Within LDA, the (001) facet of tetragonal tin fluoride SnF2 (space group P41212) (10.6 Å film) (remark: doubtful: it includes the strain energy of another functional's geometry) is found to have an E_surf of 0.4 J m-2.
The (110) facet of orthorhombic PtNi5 intermetallic (space group Pmmm) (4.2 Å film) was studied in PET-OMat-S (machine-learned potential), where its E_surf equals 1.8 J m-2.
Within PET-OMat-S (machine-learned potential), the (001) facet of orthorhombic IrSi (9.4 Å film) is found to have an E_surf of 1.9 J m-2.
Within r2SCAN, the (110) facet of L21 ScCu2In (6.8 Å film) (remark: doubtful: it includes the strain energy of another functional's geometry) is found to have an E_surf of 1.4 J m-2.